r2SCAN predicts that a (110) film of Co2Pt2NiAl (about 8 Å thick, with Ti for the outermost Al) (remark: doubtful) has a workfunction of 4.61 eV. rVV10 predicts that Nb2RhS6 (C2/m, #12) has a heat of formation of -0.94 eV per atom. PBEsol predicts that TlMnSbI6 (11-20) (P312, #149) (slab thickness = 7.5 Å) has a net magnetization of 0.56 μB/atom. MS0 predicts that sulfur incorporated on the tellurium sublattice (6-fold site) in Nb3Te4 (P63/m, #176) (1 of 16 replaced) has a density of states within about 0.4 eV of the Fermi energy of 0.397 states/eV per atom.